Computed values

compound	case	functional	remark	result
monoclinic (P21/c) HfO2 with Al on 6.25% of the cation sites and P on 6.25% of the cation sites	stress-free, one quasi-random Hf28Al2P2O64 cell	HSE	not checked against measurements	computed bandgap energy (counting any defect levels) 5.76 eV
stack of MoSe2, MoSe2 and WSe2 (bottom to top) in AbA BcB AbA stacking	site order bottom to top, uppercase = anion, coherently strained layers	HSE06 on r2SCAN+rVV10 geometries	not checked against measurements	computed bandgap energy 1.61 eV
tetragonal (P42/nmc) ZrO$_2$ with Si on 6.25% of the cation sites, the dopants occupying adjacent cation planes in turn, normal to the b axis of the polar phase	Zr$_{30}$Si$_2$O$_{64}$ periodic cell, no epitaxial constraint, relaxed lattice	r²SCAN	not checked against measurements	computed bandgap energy (counting any defect levels) 4.61 eV
180° ferroelectric domain wall lying in the (11-20) plane of wurtzite GaP	armchair IDB, +3% biaxial strain in the c-plane	HSE06 on r2SCAN+rVV10 geometries	not checked against measurements; small changes of the gap are unreliable	computed bandgap energy (of a single domain, on the supercell's k-mesh) 1.56 eV; computed bandgap energy (with the walls, on the supercell's k-mesh) 1.50 eV; ΔE$_{VBM}$ relative to a single domain 0.05 eV; CBM shift with respect to the single domain -0.01 eV
monoclinic (P21/c) ZrO2 with La on 12.5% of the cation sites and compensating vacancies on 3.12% of the O sites, with the dopants clustered on neighbouring sites	Zr$_{28}$La$_4$O$_{62}$ periodic cell, no epitaxial constraint, relaxed lattice	HSE06 on r2SCAN+rVV10 geometries	not checked against measurements; a more distorted form of the stress-free monoclinic phase is lower	computed bandgap energy (counting any defect levels) 5.31 eV
KTaO$_3$ perovskite	(001) film at +2% biaxial strain, space group Amm2	G0W0@PBEsol on r2SCAN+rVV10 geometries	not checked against measurements	computed bandgap energy 4.17 eV
Pbcn-phase HfO$_2$ with Pb substituting 9.38% of the cations, compensated by O vacancies at 4.69% of O sites	zero pressure, one Hf$_{29}$Pb$_3$O$_{61}$ SQS	HSE06 on r2SCAN+rVV10 geometries	not checked against measurements	computed bandgap energy (counting any defect levels) 4.40 eV
the 180° domain wall on (010) in polar orthorhombic (Pca21) HfO2	with the tetragonal pattern kept and the polar layers shifted by half a cell, at +2% biaxial strain across the polar axis	r2SCAN+rVV10	not checked against measurements	computed bandgap energy (of a single domain, on the supercell's k-mesh) 4.98 eV; computed bandgap energy (with the walls, on the supercell's k-mesh) 4.90 eV; ΔE$_{VBM}$ relative to a single domain 0.08 eV; CBM shift with respect to the single domain 0.00 eV
oxygen-deficient Zn-doped rutile TiO$_2$ (1 Ti-site Zn and 1 O vacancy in 8 f.u.)	most stable of the configurations tested, unstressed, monoclinic Cm	HSE06 on r2SCAN+rVV10 geometries	not checked against measurements	computed bandgap energy 3.82 eV
rock salt GaN with Be on 4.17% of the cation sites and O on 4.17% of the anion sites	stress-free, one quasi-random Ga46Be2N46O2 cell	r2SCAN+rVV10	the same calculation in HSE06 missed its lab check	computed bandgap energy (counting any defect levels) 1.31 eV
Y-doped m-Hf$_{0.5}$Zr$_{0.5}$O$_2$ (P21/c), 6.25 cat% Y, with 1.56% compensating O vacancies	zero pressure, one Hf$_{15}$Zr$_{15}$Y$_2$O$_{63}$ SQS	HSE06 on r2SCAN+rVV10 geometries	not checked against measurements	computed bandgap energy (counting any defect levels) 5.24 eV
polar AbA BcB configuration of parallel bilayer WSe$_2$	out-of-plane pressure of 4 GPa, stacking labeled bottom to top, anions in uppercase	rev-vdW-DF2 with spin-orbit coupling	not checked against measurements	computed bandgap energy 0.94 eV
Sc/P co-substituted anatase TiO$_2$ with 1 Sc and 1 P on the Ti sublattice per 8 f.u.	most stable of the configurations tested, unstressed, monoclinic Cm	HSE06 on r2SCAN+rVV10 geometries	not checked against measurements	computed bandgap energy 3.97 eV
Ca/Ta co-doped rocksalt AlN with 4.17% Ca and 2.08% Ta on the cation sites	zero pressure, one Al$_{45}$Ca$_2$TaN$_{48}$ SQS	HSE06 on r2SCAN+rVV10 geometries	this method missed its lab check	computed bandgap energy (counting any defect levels) 3.34 eV
Ca-Si codoped zincblende GaN with 4.17% and 4.17% of the cations replaced, respectively	zero pressure, one Ga$_{44}$Ca$_2$Si$_2$N$_{48}$ SQS	LDA	the same calculation in HSE06 missed its lab check	computed bandgap energy (counting any defect levels) 1.46 eV
La/Nb co-doped tetragonal HfO$_2$ (P42/nmc) with 6.25% La and 6.25% Nb on the cation sites	zero pressure, one Hf$_{28}$La$_2$Nb$_2$O$_{64}$ SQS	r2SCAN+rVV10	not checked against measurements; the tetragonal cell is distorted, and is tetragonal only on average	computed bandgap energy (counting any defect levels) 3.69 eV
Ga,Ta-codoped polar orthorhombic ZrO$_2$ (Pca2₁) with 6.25% Ga and 6.25% Ta on the cation sites	mechanically free, single SQS configuration Zr$_{28}$Ga$_2$Ta$_2$O$_{64}$, uniform polarization flip, spacer layers turn polar and polar layers turn into spacers	HSE06 on r2SCAN+rVV10 geometries	the band's highest image may be no saddle; another path to the same state is lower	computed bandgap energy (at the transition state) 5.72 eV
an antiparallel bilayer of MgCl2 on H-MoTe2 in AbA BaC stacking	sites lettered from the bottom, anions in capitals, strained to a common lattice	HSE06 on r2SCAN+rVV10 geometries	not checked against measurements	computed bandgap energy 1.45 eV
Gd,F-codoped polar orthorhombic HfO$_2$ (Pca2₁) with Gd on 3.12% of cation sites and F on 1.56% of anion sites	stress-free, one Hf$_{31}$GdO$_{63}$F SQS, homogeneous ferroelectric reversal, oxygen shifting across the cation planes via the Pbcm phase	HSE06 on r2SCAN+rVV10 geometries	4f levels left out	computed bandgap energy (at the transition state) 5.86 eV
anatase TiO2 with 2 Al for Ti and 2 Sb for Ti in 8 formula units	lowest arrangement found, stress-free, space group C2/m	LDA	not checked against measurements	computed bandgap energy 2.16 eV
tetragonal (P42/nmc) Hf$_{0.5}$Zr$_{0.5}$O$_2$ doped with V on 12.5% of the cation sites and charge-compensating vacancies on 3.12% of the cation sites	zero pressure, one Zr$_{14}$Hf$_{13}$V$_4$O$_{64}$ SQS	HSE06 on r2SCAN+rVV10 geometries	not checked against measurements; the tetragonal cell is distorted, and is tetragonal only on average	computed bandgap energy (counting any defect levels) 3.53 eV
wurtzite AlN co-doped with Ga (8.33% of cation sites) and Lu (8.33% of cation sites)	zero pressure, one Al$_{40}$Ga$_4$Lu$_4$N$_{48}$ SQS	HSE	this method missed its lab check	computed bandgap energy (counting any defect levels) 4.96 eV
Hf$_{0.5}$Zr$_{0.5}$O$_2$ in the tetragonal P42/nmc structure with Mg replacing 3.12% of the cations, charge-balanced by vacancies on 1.56% of the O sites	epitaxially strained to the (111) plane of the polar phase at -1% biaxial strain, in its own lowest-energy orientation, single Zr$_{16}$Hf$_{15}$MgO$_{63}$ SQS	r2SCAN+rVV10	not checked against measurements; the tetragonal cell is distorted, and is tetragonal only on average	computed bandgap energy (counting any defect levels) 4.52 eV
P21/c HfO$_2$ co-doped with 12.5% Y and 6.25% Ce on the cation sublattice, charge-compensated by vacancies on 3.12% of O sites	zero pressure, one Hf$_{26}$Y$_4$Ce$_2$O$_{62}$ SQS	HSE	not checked against measurements	computed bandgap energy (counting any defect levels) 3.93 eV